Formula & System & Functional & Remark & Result \\
\hline
CH3Br adsorbed on Si-terminated HfSi(210) (axes b < c < a) & - & detailed balance with unit sticking on RPBE//rev-vdW-DF2 & the same calculation in rev-vdW-DF2 missed its lab check on binding energies & log10 of the rate constant for desorption in s⁻¹ at 200 °C 12.5; log10 of the rate constant for desorption in s⁻¹ at 300 °C 12.9; log10 of the rate constant for desorption in s⁻¹ at 400 °C 13.1 \\
CH3NH2(ads) on NiAl(100) with Al termination & - & detailed balance with unit sticking on RPBE//rev-vdW-DF2 & the same calculation in rev-vdW-DF2 missed its lab check on binding energies & log10 of the rate constant for desorption in s⁻¹ at 200 °C 7.7; log10 of the rate constant for desorption in s⁻¹ at 300 °C 9.2; log10 of the rate constant for desorption in s⁻¹ at 400 °C 10.2 \\
adsorbed IrF4 on Ir(100) & - & detailed balance with unit sticking on rev-vdW-DF2 & this method missed its lab check on binding energies & log10 of the rate constant for desorption in s⁻¹ at 200 °C -14.1; log10 of the rate constant for desorption in s⁻¹ at 300 °C -8.7; log10 of the rate constant for desorption in s⁻¹ at 400 °C -4.9 \\
ZrI3 adsorbed on Al-terminated D023-ZrAl3(110) & - & detailed balance with unit sticking on r²SCAN+rVV10//rev-vdW-DF2 & the same calculation in rev-vdW-DF2 missed its lab check on binding energies & log10 of the rate constant for desorption in s⁻¹ at 200 °C -17.7; log10 of the rate constant for desorption in s⁻¹ at 300 °C -11.6; log10 of the rate constant for desorption in s⁻¹ at 400 °C -7.3 \\
Al(N(CH3)2)2F adsorbed on Al/Ru-terminated RuAl(110) & - & detailed balance with unit sticking on RPBE//rev-vdW-DF2 & the same calculation in rev-vdW-DF2 missed its lab check on binding energies & log10 of the rate constant for desorption in s⁻¹ at 200 °C 7.8; log10 of the rate constant for desorption in s⁻¹ at 300 °C 9.8; log10 of the rate constant for desorption in s⁻¹ at 400 °C 11.2 \\
Al(N(CH3)2)2(Me-amd) adsorbed on Al-terminated θ-CuAl2(001) & Me-amd: N,N'-dimethylacetamidinate & detailed balance with unit sticking on optB88-vdW//rev-vdW-DF2 & the same calculation in rev-vdW-DF2 missed its lab check on binding energies & log10 of the rate constant for desorption in s⁻¹ at 300 °C 0.7 \\
CO(ads) on Ni2Al3(10-11) with Al termination & - & detailed balance with unit sticking on r²SCAN+rVV10//rev-vdW-DF2 & the same calculation in rev-vdW-DF2 missed its lab check on binding energies & log10 of the rate constant for desorption in s⁻¹ at 200 °C -0.2; log10 of the rate constant for desorption in s⁻¹ at 300 °C 2.7; log10 of the rate constant for desorption in s⁻¹ at 400 °C 4.8 \\
Ti(CH3CH(CH3)O)4 adsorbed on Si/Ti-terminated C54-TiSi2(131) (axes a < b < c) & - & detailed balance with unit sticking on rev-vdW-DF2 & this method missed its lab check on binding energies & log10 of the rate constant for desorption in s⁻¹ at 200 °C -17.5; log10 of the rate constant for desorption in s⁻¹ at 300 °C -10.8; log10 of the rate constant for desorption in s⁻¹ at 400 °C -6.0 \\
CH3 on η2-CuAl(001), Al/Cu termination, axes chosen so that b < c < a & - & detailed balance with unit sticking on optB88-vdW//rev-vdW-DF2 & the same calculation in rev-vdW-DF2 missed its lab check on binding energies & log10 of the rate constant for desorption in s⁻¹ at 200 °C -9.7; log10 of the rate constant for desorption in s⁻¹ at 300 °C -5.3; log10 of the rate constant for desorption in s⁻¹ at 400 °C -2.2 \\
atomic I adsorbed on Pt(111) & - & detailed balance with unit sticking on rev-vdW-DF2 & this method missed its lab check on binding energies & log10 of the rate constant for desorption in s⁻¹ at 200 °C -17.1; log10 of the rate constant for desorption in s⁻¹ at 300 °C -11.6; log10 of the rate constant for desorption in s⁻¹ at 400 °C -7.8 \\
SiF3I adsorbed on Si-terminated Mo5Si3(110) & - & detailed balance with unit sticking on optB88-vdW//rev-vdW-DF2 & the same calculation in rev-vdW-DF2 missed its lab check on binding energies & log10 of the rate constant for desorption in s⁻¹ at 200 °C 12.4; log10 of the rate constant for desorption in s⁻¹ at 300 °C 12.9; log10 of the rate constant for desorption in s⁻¹ at 400 °C 13.3 \\
C2H4 adsorbed on the Hf/N-terminated HfN(100) surface & - & detailed balance with unit sticking on optB88-vdW//rev-vdW-DF2 & the same calculation in rev-vdW-DF2 missed its lab check on binding energies & log10 of the rate constant for desorption in s⁻¹ at 200 °C 4.2; log10 of the rate constant for desorption in s⁻¹ at 300 °C 6.3; log10 of the rate constant for desorption in s⁻¹ at 400 °C 7.7 \\
CH3CH(CH3)NCCH2 adsorbate on a Ni/Si-terminated NiSi(010) slab (bulk axes b < a < c) & - & detailed balance with unit sticking on RPBE//rev-vdW-DF2 & the same calculation in rev-vdW-DF2 missed its lab check on binding energies & log10 of the rate constant for desorption in s⁻¹ at 200 °C 4.4; log10 of the rate constant for desorption in s⁻¹ at 300 °C 7.0; log10 of the rate constant for desorption in s⁻¹ at 400 °C 8.8 \\